PBEsol on rescaled RPBE geometries run on nickel (Ni) (space group Fm-3m), bound vacancy–boron pair, ferromagnetic state, vacancies in thermal equilibrium, B2H6 and H2 partial pressures both 1 bar, provided no compound forms (remark: not checked against measurements; beyond the dilute limit, so only a formal value) finished: log10 of the equilibrium concentration of dissolved B in atoms per host atom at 100 °C = 1.4, log10 of the equilibrium concentration of dissolved B in atoms per host atom at 400 °C = 3.9, log10 of the equilibrium concentration of dissolved B in atoms per host atom at 800 °C = 5.2
RPBE on rescaled r²SCAN geometries run on AlCTa2 (space group P6_3/mmc), interstitial B, B on the C site with the host atom pushed off it, p(B2H6) = p(H2) = 1 bar, assuming no compound formation (remark: not checked against measurements; the lowest interstitial has a host atom off its site, which may take a high barrier to reach; in the undisturbed crystal it would dissolve less, bind to vacancies more strongly and perhaps move faster; beyond the dilute limit, so only a formal value) finished: log10 of the equilibrium concentration of dissolved B in atoms per host atom at 400 °C = -1.8, log10 of the equilibrium concentration of dissolved B in atoms per host atom at 800 °C = 0.9
RPBE on rescaled r²SCAN geometries run on Au (space group Fm-3m), interstitial B, under 1 bar each of B2H6 and H2, if no compound forms (remark: the same calculation in r2SCAN missed its lab check on heats of solution) finished: log10 of the equilibrium concentration of dissolved B in atoms per host atom at 100 °C = -17.7, log10 of the equilibrium concentration of dissolved B in atoms per host atom at 400 °C = -7.4, log10 of the equilibrium concentration of dissolved B in atoms per host atom at 800 °C = -2.5
r²SCAN+rVV10 on rescaled r²SCAN geometries run on N3Nb4 (space group I4/mmm), interstitial B, in 1 bar B2H6 + 1 bar H2, provided no compound precipitates (remark: not checked against measurements; beyond the dilute limit, so only a formal value) finished: log10 of the equilibrium concentration of dissolved B in atoms per host atom at 100 °C = 16.3, log10 of the equilibrium concentration of dissolved B in atoms per host atom at 400 °C = 10.9, log10 of the equilibrium concentration of dissolved B in atoms per host atom at 800 °C = 8.5
RPBE on rescaled r²SCAN geometries run on dipalladium silicide (Pd2Si) (space group P-62m), interstitial B, in 1 bar B2H6 + 1 bar H2, provided no compound precipitates (remark: not checked against measurements; beyond the dilute limit, so only a formal value) finished: log10 of the equilibrium concentration of dissolved B in atoms per host atom at 400 °C = -1.8, log10 of the equilibrium concentration of dissolved B in atoms per host atom at 800 °C = 1.0